Formula	Space group	System	Theory	Remark	Result
Sn4Ge4Se5Te3	Pm	sheet, 1 layer	r²SCAN+rVV10	doubtful: the cells may differ in a second way, such as a distortion that only some of them made, so their differences needn't come from the stated change	me* 0.22 m₀
TaMoSSe3	P3m1	antimony on the sulfur site (next to 3 Mo), 1 in 6	rVV10	-	average DOS within approximately ±0.4 eV of the Fermi level 0.519 states/eV per atom